Calculated properties

compound, space group, case, functional, result
MgAgCu, No. 74, -1% uniaxial strain along [010], DFT (PBEsol), "density of states within about 0.2 eV of the Fermi level 0.397 states/eV per atom; energy relative to the unstrained cell 0.403 meV/atom; uniaxial stress, positive in tension -0.824 GPa"
ordered Sc0.6Ga0.4N, No. 166, -, PET-OMat-S (machine-learned potential), volume 10.8 Å³/atom